Calculated properties

1. CsAuF4 (C2/m, #12), Au-site Mg (site 2 of 2), site fraction 1/4: r²SCAN a 8.400 Å, lattice constant b 12.83 Å, c-axis length 5.307 Å, average nearest-neighbor distance at the 4-coordinate dopant site 1.896 Å, change in average atomic volume -1.969 %
2. D024 TiPd3 (P63/mmc), Re substituting for Ti (site 2 of 2), 1 in 12: r²SCAN a 5.515 Å, c-axis length 8.985 Å, average nearest-neighbor distance at the 12-coordinate dopant site 2.772 Å, change in average atomic volume 0.233 %
3. Pt3Ni4 (R3m, #160): GGA-PBEsol a 2.655 Å, c-axis length 43.83 Å
4. Pd6NiCu (P4/mmm, #123): r²SCAN a 3.843 Å, c-axis length 7.629 Å
5. NbIn (I4/mmm, #139), In-site Pb, site fraction 1/12: r²SCAN a 9.995 Å, c-axis length 3.434 Å, average nearest-neighbor distance at the 12-coordinate dopant site 3.224 Å, change in average atomic volume 0.652 %
6. ZrMo2VS8 (Pmm2, #25), S-site As (next to 2 Mo and 1 V), site fraction 1/16: r2SCAN+D3(BJ) a 3.276 Å, lattice constant b 11.89 Å, c-axis length 5.740 Å, average nearest-neighbor distance at the 3-coordinate dopant site 2.522 Å, change in average atomic volume -0.424 %
7. Sn2Si2Ge3 (Cm): r²SCAN a 7.191 Å, lattice constant b 4.151 Å, c-axis length 23.86 Å
8. Ti3InS6 (P-3m1), As substituting for S (site 1 of 3), 1 in 18: r2SCAN+rVV10 a 3.421 Å, c-axis length 19.49 Å, average nearest-neighbor distance at the 3-coordinate dopant site 2.613 Å, change in average atomic volume 0.482 %
9. Ba2Ru7O18 (P-1, #2), Ru-site Au (site 4 of 4), site fraction 1/7: r²SCAN (remark: doubtful) a 6.873 Å, lattice constant b 7.171 Å, c-axis length 7.451 Å, average nearest-neighbor distance at the 6-coordinate dopant site 2.137 Å, change in average atomic volume 2.204 %
10. PbBiPO5 (P-1): HSE a 5.987 Å, lattice constant b 6.994 Å, c-axis length 7.015 Å, volumetric mass density 6.983 g/cm³, mean distance to the closest neighbouring atom 1.788 Å, average distance between P and its 4 nearest neighbours 1.542 Å
11. RbC3O3 (C2/m, #12): r²SCAN a 12.41 Å, lattice constant b 8.397 Å, c-axis length 3.742 Å
12. SnPt2SSe5 (P3m1, #156): r2SCAN+D3(BJ) a 3.724 Å, c-axis length 16.74 Å
13. MoSSe (P3m1, #156), Se-site Bi (site 3 of 3), site fraction 1/12: r2SCAN+D3(BJ) a 3.240 Å, c-axis length 19.16 Å, average nearest-neighbor distance at the 3-coordinate dopant site 2.863 Å, change in average atomic volume 1.365 %
14. Y2Pt4Ga3Si (C222, #21): r²SCAN a 5.861 Å, lattice constant b 5.862 Å, c-axis length 10.46 Å
15. Co (Fm-3m): GGA-PBEsol a 3.462 Å, volumetric mass density 9.432 g/cm³, mean distance to the closest neighbouring atom 2.448 Å, average distance between Co and its 12 nearest neighbours 2.448 Å [measured: a = 3.552 Å (β, fcc, 298 K), density = 8.7 g/cm³ (β, fcc (A1), 291 K)]
16. NiSn4 (P4/nbm, #125), Sn-site Al, 3.12% Al-doped: GGA-PBEsol a 6.239 Å, c-axis length 5.646 Å, average nearest-neighbor distance at the 2-coordinate dopant site 2.562 Å, change in average atomic volume -1.183 %